## CH₃CHCH adsorbate on Ru(0001)
optB88-vdW//rev-vdW-DF2 results
remark: the same calculation in rev-vdW-DF2 missed its lab check
formation energy referenced to gas-phase CH₄ and H₂: 1.73 eV